{"formula": "Cs4RbNaAs2", "sg": "P-6m2", "xc": "r²SCAN+rVV10", "effective hole mass parallel to the ab plane [mₑ]": 2.8, "effective hole mass along the crystallographic c axis [mₑ]": 8.9}